Q: What does r2SCAN with HSE06 band edges give for the lithium vacancy (VLi) in tetragonal Li8N2Te in I41md (site 16c at 0.19 0.25 0.55) (remark: further charges may be stable)?
A: The spectral width of the emission at T = 300 K (e⁻ capture, initial q = 0) is 0.44 eV.

Task: estimate the r2SCAN meta-GGA result for copper dissolved at low concentration in hexagonal cobalt tantalum sulfide Co2Ta9S6 in P-62m (remark: it replaces Co; with a chemical potential of -0.43 eV for the replaced atom).
Answer: dissolution energy from the elemental solute 0.20 eV

Q: What does r2SCAN meta-GGA give for the neutral phosphorus vacancy (VP) in monoclinic yttrium phosphide YP5 in P21/m (site 4f at 0.29 0.53 0.4, P-rich)?
A: The energy of formation is 1.56 eV.

Task: estimate the r2SCAN meta-GGA result for the cubic K2Sn2O3(100) surface (O termination above Sn4O2, from the bulk band edges) (remark: The ionisation energy lies outside the usual range, so it may be wrong).
Answer: CBM depth below vacuum 1.88 eV

Q: What does r2SCAN meta-GGA give for the monoclinic Ag3Rh(PO4)2(001) surface in C2/m (a half-occupied layer of Ag termination above O, from the bulk band edges)?
A: The CBM depth below vacuum is 3.63 eV.

Q: What does r2SCAN with HSE06 band edges give for the titanium vacancy (VTi) in half-Heusler TiPtGe in F-43m?
A: The ZPL position for hole capture by a center of charge -4 is 0.82 eV, the relaxation energy E_rel (hole capture, initial charge -4) is 0.06 eV, the PL peak position for radiative hole capture by the -4 charge state is 0.76 eV and the emission linewidth at 300 K for hole capture by the -4 charge state is 0.13 eV.

Q: What does r2SCAN+rVV10 with HSE06 band edges give for the gallium vacancy (VGa) in hexagonal lanthanum zinc gallium selenide La3ZnGaSe7 in P63 (remark: further charges may be stable)?
A: The (1+/1−) defect level above the top of the valence band is 0.66 eV, the (1+/1−) defect level below the bottom of the conduction band is 1.79 eV, the (2−/3−) defect level above the top of the valence band is 1.14 eV and the (2−/3−) defect level below the bottom of the conduction band is 1.32 eV.

Task: estimate the HSE06 hybrid DFT result for Sc migration by the vacancy mechanism in GaP in F-43m (zinc-blende, on Ga's site, paired with a vacancy of Ga, charge -3).
Answer: migration barrier in all three dimensions 2.16 eV and highest TS energy among impurity hops 0.37 eV

Task: estimate the r2SCAN meta-GGA result for a (11-20)-oriented surface of hexagonal Sr2Pt3In4 intermetallic in P-62m (a half-occupied layer of In termination above Sr2In).
Answer: work function φ 3.50 eV

Q: What does r2SCAN meta-GGA give for the rhombohedral iridium oxide IrO3(10-11) surface in R-3c (a half-occupied layer of O termination above O and Ir)?
A: The scalar surface stress ½ Tr f (positive if tensile) is -0.9 N/m.

Q: What does r2SCAN+U give for one silicon and one vanadium atom with their lattice sites swapped in fresnoite-type Ba2VSi2O8 (charge: 0)?
A: The formation energy of a close antisite pair is 2.07 eV.

Q: What does r2SCAN meta-GGA give for an yttrium-on-hafnium substitution neighboring a strontium-on-hafnium substitution (YHf–SrHf) in o-HfO2 in Pca21 (remark: the host may rearrange around Sr_Hf–Y_Hf(+2); the host may rearrange around Sr_Hf(+2))?
A: The E_b for Sr_Hf^2+ + Y_Hf^0 ⇌ (Sr_Hf-Y_Hf)^2+ (isolated defects minus complex) is 0.24 eV.

Task: estimate the r2SCAN+U result for the (210) surface of cubic RbNiF3 in Pm-3m (ending in 0.5 F (out of NiF2) over RbF0.5 (out of RbF) and NiF2 and, on the other side, ending in 0.5 F (out of RbF) over NiF1.5 (out of NiF2) and RbF).
Answer: mean surface energy γ 0.81 J m⁻², occupied surface-state level above the bulk VBM 1.09 eV, surface LUMO depth below the bulk conduction band minimum 1.23 eV and isotropic part of the mean tensile surface stress 0.0 N/m

Task: estimate the r2SCAN meta-GGA result for the tetragonal lanthanum indium germanide La2InGe2(110) surface in P4/mbm (La termination above 2 In and, on the other side, Ge termination above La2Ge2).
Answer: mean surface energy γ 0.90 J m⁻² and isotropic part of the mean tensile surface stress 1.4 N/m

Q: What does r2SCAN+U give for the monoclinic silver magnesium nickel fluoride AgMgNiF6(011) surface in C2/c (F termination above 2 F)?
A: The scalar surface stress ½ Tr f (positive if tensile) is 1.2 N/m.

Q: What does r2SCAN+rVV10 with HSE06 band edges give for a cadmium-on-indium antisite (CdIn) in tetragonal silver cadmium indium sulfide AgCd2InS4 in I-42m (in the growth that favours it most)?
A: The defect formation energy at the valence band maximum (q = +1) is 1.73 eV, the defect formation energy at the valence band maximum (q = 0) is 1.37 eV and the defect formation energy at the valence band maximum (q = -1) is 1.50 eV.

Q: What does r2SCAN meta-GGA give for a (011)-oriented surface of orthorhombic FeGaAl intermetallic in Pmmm (a half-occupied layer of Fe termination above GaAl)?
A: The Δz of surface Fe (positive away from the slab center) is -0.21 Å.

Q: What does r2SCAN meta-GGA give for an electron trapped by its own lattice distortion in orthorhombic Ca3SiO in Imma (remark: no self-trapped carrier was found)?
A: The E_trap is 0.00 eV.

Q: What does r2SCAN meta-GGA give for the Zr2InN MAX phase(10-10) surface (a half-occupied layer of N termination above Zr2In)?
A: The surface energy γ is 1.75 J m⁻².

Task: estimate the r2SCAN with HSE06 band edges result for O on P's site in marcasite-type FeP2 in Pnnm (in the growth that favours it most).
Answer: defect formation energy at the valence band maximum (q = +1) 1.83 eV

Task: estimate the r2SCAN meta-GGA result for a (001)-oriented surface of tetragonal Ni2MnGa intermetallic in I4/mmm (2 Ni termination above MnGa and, on the other side, MnGa termination above 2 Ni).
Answer: mean surface energy γ 2.13 J m⁻² and isotropic part of the mean tensile surface stress 2.3 N/m

Task: estimate the HSE06 hybrid DFT result for the (01-12) surface of CaPdF6 in R-3 (ending in F over 2 F, from the bulk band edges).
Answer: CBM depth below vacuum 6.03 eV

Q: What does r2SCAN with HSE06 band edges give for V on Sc's site in CuScS2 in P3m1 (in the growth that favours it most)?
A: The ΔH_f (E_F = E_VBM + E_g/2) is 0.65 eV.

Task: estimate the r2SCAN meta-GGA result for the (0001) surface of Co3InSnS2 in R-3m (ending in half a plane of In over S).
Answer: scalar surface stress ½ Tr f (positive if tensile) 1.2 N/m

Task: estimate the r2SCAN with HSE06 band edges result for a vanadium-on-magnesium substitution in tetragonal MgGa2SiN4 in I-42m.
Answer: spectral width of the emission at T = 300 K (e⁻ capture, initial q = +2) 0.55 eV

Q: What does r2SCAN with HSE06 band edges give for a germanium self-interstitial (Ge_i) in tetragonal ordered Ge0.5Si0.5S2 in I-4 (remark: further charges may be stable)?
A: The (2+/0) defect level above the top of the valence band is 1.95 eV, the (2+/0) defect level below the bottom of the conduction band is 1.63 eV, the (0/2−) defect level above the top of the valence band is 2.79 eV and the (0/2−) defect level below the bottom of the conduction band is 0.79 eV.

Q: What does r2SCAN with HSE06 band edges give for C on O's site in Pb3GeO5 in P21 (site 2a at 0.2 0.54 0.4)?
A: The ZPL position for hole capture by a center of charge +1 is 1.68 eV, the relaxation energy E_rel (hole capture, initial charge +1) is 0.55 eV, the average phonon energy for hole capture in charge state +1 is 73 meV, the classical NMP hole-capture barrier (initial charge state +1) is 0.59 eV, the PL peak position for radiative hole capture by the +1 charge state is 1.13 eV and the emission linewidth at 300 K for hole capture by the +1 charge state is 0.50 eV.

Q: What does r2SCAN+rVV10 give for Zr(SeO3)2 in P-3m1?
A: The layer exfoliation energy is 17.5 meV Å⁻², the per-atom exfoliation energy is 52 meV per atom, the monolayer ionization energy is 6.43 eV and the monolayer electron affinity is 1.74 eV.

Q: What does r2SCAN with HSE06 band edges give for Bi on Nd's site in NdBi2O4I in P4/mmm (in the growth that favours it most) (remark: further charges may be stable)?
A: The ΔH_f (E_F = E_VBM + E_g/2) is 0.11 eV.

Task: estimate the r2SCAN with HSE06 band edges result for a selenium-on-nitrogen substitution (SeN) in wurtzite GaN in P63mc (in the growth that favours it most) (remark: further charges may be stable).
Answer: defect formation energy at the valence band maximum (q = +1) 0.45 eV and defect formation energy at the valence band maximum (q = 0) 3.62 eV

Q: What does r2SCAN meta-GGA give for the monoclinic calcium copper chromium sulfide CaCuCrS3(100) surface in P21/m (Cu termination above S, from the bulk band edges)?
A: The CBM depth below vacuum is 4.18 eV.

Task: estimate the r2SCAN meta-GGA result for the (0001) surface of Zr9Mo4O3 in P63/mmc (ending in MoO3 over 3 Zr).
Answer: work function φ 3.32 eV